DFT results

With r2SCAN, we obtain for LiAuAl (No. 194) a reflectance (450 nm) of 63 %, a reflectance (550 nm) of 77 %, a reflectance (633 nm) of 79 % and a reflectance (650 nm) of 80 %.

Calculations on Sr2Ag2Ge (No. 15) with r2SCAN yield a reflectance (450 nm) of 53 %, a reflectance (550 nm) of 55 %, a reflectance (633 nm) of 55 % and a reflectance (650 nm) of 55 %.

Calculations on YRhPt (Imma) with r2SCAN yield a reflectance (450 nm) of 61 %, a reflectance (550 nm) of 61 %, a reflectance (633 nm) of 61 % and a reflectance (650 nm) of 61 %.

Calculations on Ba3PdCu (No. 11) with r2SCAN yield a reflectance (450 nm) of 38 %, a reflectance (550 nm) of 48 %, a reflectance (633 nm) of 52 % and a reflectance (650 nm) of 52 %.

Calculations on SrPdPtGa2 (No. 129) with r2SCAN yield a reflectance (450 nm) of 54 %, a reflectance (550 nm) of 65 %, a reflectance (633 nm) of 66 % and a reflectance (650 nm) of 66 %.

Calculations on NbP2 (C2/m) with r2SCAN yield a reflectance (450 nm) of 46 %, a reflectance (550 nm) of 47 %, a reflectance (633 nm) of 48 % and a reflectance (650 nm) of 47 %.

With r2SCAN, we obtain for Mg8RuAu2 (No. 71) a reflectance (450 nm) of 61 %, a reflectance (550 nm) of 60 %, a reflectance (633 nm) of 60 % and a reflectance (650 nm) of 61 %.

Calculations on Nb4Re (No. 166) with r2SCAN yield a reflectance (450 nm) of 59 %, a reflectance (550 nm) of 57 %, a reflectance (633 nm) of 60 % and a reflectance (650 nm) of 61 %.

With r2SCAN, we obtain for Ta3Al3B (No. 227) a reflectance (450 nm) of 48 %, a reflectance (550 nm) of 53 %, a reflectance (633 nm) of 53 % and a reflectance (650 nm) of 53 %.

Calculations on LaPtZn2 (No. 63) with r2SCAN yield a reflectance (450 nm) of 54 %, a reflectance (550 nm) of 55 %, a reflectance (633 nm) of 53 % and a reflectance (650 nm) of 52 %.

With r2SCAN, we obtain for LuZrGe4 (No. 38) a reflectance (450 nm) of 52 %, a reflectance (550 nm) of 54 %, a reflectance (633 nm) of 58 % and a reflectance (650 nm) of 59 %.

Calculations on Ca2Ni3 (No. 71) with r2SCAN yield a reflectance (450 nm) of 52 %, a reflectance (550 nm) of 53 %, a reflectance (633 nm) of 55 % and a reflectance (650 nm) of 55 %.

With r2SCAN, we obtain for RbAcPd6O8 (No. 200) a reflectance (450 nm) of 37 %, a reflectance (550 nm) of 33 %, a reflectance (633 nm) of 33 % and a reflectance (650 nm) of 37 %.

With r2SCAN, we obtain for L21 Au2HfIn a reflectance (450 nm) of 51 %, a reflectance (550 nm) of 60 %, a reflectance (633 nm) of 64 % and a reflectance (650 nm) of 65 %.

With r2SCAN, we obtain for Ni2PdZn4 (No. 139) a reflectance (450 nm) of 47 %, a reflectance (550 nm) of 58 %, a reflectance (633 nm) of 66 % and a reflectance (650 nm) of 66 %.

Calculations on Y2MgRu3 (No. 194) with r2SCAN yield a reflectance (450 nm) of 59 %, a reflectance (550 nm) of 60 %, a reflectance (633 nm) of 60 % and a reflectance (650 nm) of 60 %.

Calculations on CaLaRhCu (No. 38) with r2SCAN yield a reflectance (450 nm) of 51 %, a reflectance (550 nm) of 50 %, a reflectance (633 nm) of 50 % and a reflectance (650 nm) of 51 %.

With r2SCAN, we obtain for Nb2PdPt6 (No. 12) a reflectance (450 nm) of 61 %, a reflectance (550 nm) of 58 %, a reflectance (633 nm) of 61 % and a reflectance (650 nm) of 61 %.

Calculations on Sc2MgPd9 (No. 123) with r2SCAN yield a reflectance (450 nm) of 69 %, a reflectance (550 nm) of 59 %, a reflectance (633 nm) of 48 % and a reflectance (650 nm) of 46 %.

Calculations on Ca8Cu2In (No. 12) with r2SCAN yield a reflectance (450 nm) of 57 %, a reflectance (550 nm) of 64 %, a reflectance (633 nm) of 64 % and a reflectance (650 nm) of 65 %.

With r2SCAN, we obtain for Y2Cu7Ga3 (No. 10) a reflectance (450 nm) of 43 %, a reflectance (550 nm) of 46 %, a reflectance (633 nm) of 64 % and a reflectance (650 nm) of 67 %.

Calculations on YZrSb2 (No. 166) with r2SCAN+rVV10 yield a reflectance (450 nm) of 40 %, a reflectance (550 nm) of 40 %, a reflectance (633 nm) of 40 % and a reflectance (650 nm) of 40 %.

Calculations on La4RuIr (No. 65) with r2SCAN yield a reflectance (450 nm) of 46 %, a reflectance (550 nm) of 51 %, a reflectance (633 nm) of 54 % and a reflectance (650 nm) of 55 %.

Calculations on Hf4AlSnC2 (No. 187) with r2SCAN yield a reflectance (450 nm) of 44 %, a reflectance (550 nm) of 44 %, a reflectance (633 nm) of 51 % and a reflectance (650 nm) of 52 %.